Si, magnesium at a substitutional site (Mg_Si), charge +1, spin 3/2, about Td symmetry, nucleus: Si with 4 Si at 2.35 to 2.36 Å, 5.93 Å from the atom with the most spin, mean of 12 alike
functional: DD-PBE0 on HSE06 geometries
net spin on the atom (in its Voronoi cell): 0.035 electrons